Computed values

| crystal | symmetry | system | functional | result |
|---|---|---|---|---|
| Hf2GeAs3 | P-4m2 | neutral Ge-on-As antisite (8-fold site), 24-atom cell, from the pure elements | PBEsol | defect formation energy 0.26 eV |
| YScCu | I4mm | (110) surface, 14.1 Å film | PBEsol | work function 3.10 eV |